tetragonal Ti6CuRhPt4 (I4/mmm)
functional: DFT-HSE06
volume: 14.9 Å³/atom

Cu3AsSe4 (I-42m), Rh substituting for Cu (site 1 of 2), 1 in 12
functional: DFT-r2SCAN
substitution energy: 0.58 eV

monoclinic SrW2O6 (C2/m), neutral W vacancy, 27-atom cell, chemical potentials of the pure elements
functional: r2SCAN+rVV10
remark: doubtful: it includes the strain energy of another functional's geometry
formation energy: 0.58 eV

orthorhombic TiPtSi (Pnma), Nb substitutional on Ti, 1/8 substitution
functional: DFT-HSE06
substitution energy: 0.51 eV